When NbCu in No. 63 is calculated with HSE06 hybrid DFT (remark: doubtful: it includes the strain energy of another functional's geometry), the enthalpy of formation is 0.11 eV per atom.
When MgWN2 in No. 186 is calculated with RPA@r2SCAN, the enthalpy of formation is -0.63 eV per atom.
When RbO2Cl in No. 63 is calculated with r2SCAN+D4, the enthalpy of formation is -0.81 eV per atom.
We ran HSE06 hybrid DFT on stannite CuZn2GaSe4 and found that its enthalpy of formation is -0.75 eV per atom.